Simulation summary

TiCsBr4 (No. 15) was studied in r2SCAN+U+rVV10, where its other spins edge below the valence band top equals 0.62 eV and its other spins edge above the conduction band bottom equals 0.66 eV.
CrSiF6·4H2O (No. 14) was studied in r2SCAN+U+rVV10, where its other spins edge below the valence band top equals 4.05 eV and its other spins edge above the conduction band bottom equals 0.44 eV.
LaBiMn2O6 (Pmc21) was studied in r2SCAN+U, where its other spins edge below the valence band top equals 1.29 eV and its other spins edge above the conduction band bottom equals 2.24 eV.
UH2Br2 (No. 12) was studied in r2SCAN+rVV10, where its other spins edge below the valence band top equals 1.45 eV and its other spins edge above the conduction band bottom equals 0.71 eV.